Compound & Space group & Theory & Remark & E$_{form}$ [eV per atom] \\
\hline
rhombohedral MgGa$_{2}$HfO$_{6}$ & R3, no. 146 & HSE06 & doubtful: it includes the strain energy of another functional's geometry & -2.63 \\
monoclinic Ti$_{2}$MoC & C2/m, no. 12 & MACE-MPA-0 (machine-learned potential) & - & -0.45 \\
orthorhombic In$_{4}$GaP$_{3}$Bi$_{2}$ & Imm2, no. 44 & r2SCAN & - & -0.18 \\
trigonal RbMgInBr$_{6}$ & P312, no. 149 & r2SCAN & - & -1.60 \\
orthorhombic Ca$_{2}$AlSi$_{3}$ & Imm2, no. 44 & PBEsol+SOC & doubtful: it includes the strain energy of another functional's geometry & -0.42 \\
tetragonal PbCl$_{2}$F & I4/mmm, no. 139 & HSE06 & - & -1.26 \\
monoclinic Ba$_{2}$HgO$_{2}$Br$_{2}$ & C2/m, no. 12 & r2SCAN & - & -2.25 \\
orthorhombic Zr$_{3}$Ru$_{6}$Sn$_{2}$Ge & Immm, no. 71 & r2SCAN & - & -0.65 \\
cubic KBaSb & F$\bar{4}$3m, no. 216 & r²SCAN+D4 & - & -0.96 \\
trigonal Ce$_{2}$N$_{2}$Te & P$\bar{3}$m1, no. 164 & PBEsol & - & -1.53 \\
Nb4Cr & R-3m & RPA@r²SCAN & - & 0.05 \\
tetragonal Al$_{4}$NPAs$_{2}$ & I$\bar{4}$, no. 82 & PBEsol & - & -0.61 \\